Computed values

Compound  Symmetry  Functional  C44 [GPa]  C55 [GPa]  C66 [GPa]
Ho3Ru2Ge3  Cmcm  r2SCAN meta-GGA  58.9  61.6  74.4
orthorhombic P4ON6  Pnnm  r2SCAN meta-GGA  68.2  68.8  100